GdNi2P2 (I4/mmm) (+0.8% uniaxial strain along [100]) was studied in r2SCAN meta-GGA, where its density of states within about 0.2 eV of the Fermi level equals 0.310 states/eV per atom, its spin polarisation near the Fermi level equals 1.17 % and its largest spin moment on one atom equals 6.781 μB.